First-principles data

Crystal & Symmetry & Case & Theory & Energy of substitution [eV] \\
\hline
trigonal VPt$_3$S$_8$ & No. 164 & $\mathrm{Rh_{Pt}}$ center (site 1 of 2), 1/9 substitution & HSE06+D3(BJ) & -0.38 \\
rhombohedral NiGaF$_6$ & No. 148 & $\mathrm{Ge_{Ga}}$ center, 1/4 substitution & GGA-PBEsol & -0.97 \\